1. Al3 Cu1 Pt1 [No. 156]: DFT-PBEsol density of states N(E) averaged over approximately E_F ± 0.2 eV 0.202 states/eV per atom
2. N3 Nb1 Ti1 V1 [No. 44], [100]–[001] shear strain: +1.12%: DFT-r2SCAN density of states N(E) averaged over approximately E_F ± 0.2 eV 0.529 states/eV per atom, elastic strain energy 0.807 meV/atom, shear component of the stress tensor 2.462 GPa
3. Co1 Fe1 [No. 65]: DFT-PBEsol density of states N(E) averaged over approximately E_F ± 0.2 eV 0.891 states/eV per atom, avg. Fermi velocity v_F 3.596 10⁵ m/s, spin polarization near the Fermi level -60.90 %, maximum local spin moment 2.559 Bohr magnetons; vs lab value: Co1 Fe1 (ordered CsCl type, Pm-3m): ordered moment = 3.05 μB (for Fe, approximate)
4. C1 Hf1 Sn1 Ta1 [No. 25], in the GeTaCSn lattice: DFT-PBE density of states N(E) averaged over approximately E_F ± 0.2 eV 0.953 states/eV per atom, avg. Fermi velocity v_F 2.579 10⁵ m/s
5. FeNiB2 [Pmc21]: DFT-PBEsol (remark: doubtful) density of states N(E) averaged over approximately E_F ± 0.2 eV 0.218 states/eV per atom
6. Cu3 In1 [No. 221]: DFT-PBEsol density of states N(E) averaged over approximately E_F ± 0.2 eV 0.292 states/eV per atom, avg. Fermi velocity v_F 11.27 10⁵ m/s
7. Cd1 Cr1 Si1 [No. 5]: SCAN density of states N(E) averaged over approximately E_F ± 0.2 eV 0.525 states/eV per atom, spin polarization near the Fermi level 5.90 %, maximum local spin moment 1.810 Bohr magnetons
8. Al1 As2 In1 [No. 164], at 3 GPa: DFT-r2SCAN density of states N(E) averaged over approximately E_F ± 0.2 eV 0.440 states/eV per atom
9. Mo1 N3 Nb1 Ti1 [No. 44]: TPSS density of states N(E) averaged over approximately E_F ± 0.2 eV 0.492 states/eV per atom
10. LuNi₂B₂C (lutetium nickel borocarbide) [No. 139], biaxial ε_∥ = -0.5%, (110) plane: DFT-r2SCAN density of states N(E) averaged over approximately E_F ± 0.2 eV 0.470 states/eV per atom, elastic strain energy 0.766 meV/atom, average in-plane normal stress (+ tensile, − compressive) -2.133 GPa
11. Ce1 Y1 [No. 166]: DFT-PBE (remark: doubtful) density of states N(E) averaged over approximately E_F ± 0.2 eV 3.635 states/eV per atom
12. HfZn3 [Pm-3m]: RPBE density of states N(E) averaged over approximately E_F ± 0.2 eV 0.643 states/eV per atom, avg. Fermi velocity v_F 4.658 10⁵ m/s, Hill shear modulus 39.66 GPa, aggregate Young's modulus Y (VRH) 104.2 GPa, C11 116.1 GPa, C12 81.51 GPa
13. TaSnPtS6 [P3m1], at 1 GPa: DFT (LDA) density of states N(E) averaged over approximately E_F ± 0.2 eV 0.230 states/eV per atom
14. Bi1 Mn2 Sb1 Sr1 [No. 156]: optB88-vdW (remark: doubtful) density of states N(E) averaged over approximately E_F ± 0.2 eV 0.284 states/eV per atom
15. AuGaSSe [R3m], on the lattice of AuSbSSe: optB88-vdW density of states N(E) averaged over approximately E_F ± 0.2 eV 0.377 states/eV per atom, avg. Fermi velocity v_F 4.408 10⁵ m/s
16. CsCl-type TaW: DFT-PBEsol density of states N(E) averaged over approximately E_F ± 0.2 eV 0.731 states/eV per atom, avg. Fermi velocity v_F 6.813 10⁵ m/s
17. Ge5 Si4 Sn1 [No. 160]: DFT-PBE (remark: doubtful: the k-mesh, or the interpolation on it, may be too coarse) density of states N(E) averaged over approximately E_F ± 0.2 eV 0.066 states/eV per atom
18. Ti₂CSn MAX phase [No. 194], [0001]–[11̄00] shear strain: +6.75%: PW91 density of states N(E) averaged over approximately E_F ± 0.2 eV 0.488 states/eV per atom
19. PtNi3Si4 [Pm]: SCAN density of states N(E) averaged over approximately E_F ± 0.2 eV 0.270 states/eV per atom
20. Re1 Se4 Zr1 [No. 187]: rev-vdW-DF2 density of states N(E) averaged over approximately E_F ± 0.2 eV 0.623 states/eV per atom
21. Cd4Se3S [Pm-3m], +2% biaxial strain in the (001) plane: WC (remark: doubtful) density of states N(E) averaged over approximately E_F ± 0.2 eV 0.154 states/eV per atom
22. Cu1 O2 Zn1 [No. 156]: DFT-PBE density of states N(E) averaged over approximately E_F ± 0.2 eV 0.709 states/eV per atom, avg. Fermi velocity v_F 2.024 10⁵ m/s
23. Fe2 Ni1 Pt1 [No. 139]: DFT-PBEsol (remark: doubtful) density of states N(E) averaged over approximately E_F ± 0.2 eV 0.607 states/eV per atom, spin polarization near the Fermi level -41.25 %
24. Au6 Pd1 Pt1 [No. 123], biaxial ε_∥ = +1.2%, (001) plane: DFT-PBE density of states N(E) averaged over approximately E_F ± 0.2 eV 0.421 states/eV per atom, average in-plane normal stress (+ tensile, − compressive) 0.511 GPa